Tutton salt Rb2Zn(SO4)2·6H2O by DFT-HSE06 => theoretical least direct gap 6.85 eV, theoretical band gap with spin-orbit coupling 6.84 eV
Zn3Al [Pmmm] by DFT-r2SCAN => resistivity times mean free path along worst axis 7.35 ×10⁻¹⁶ Ω m²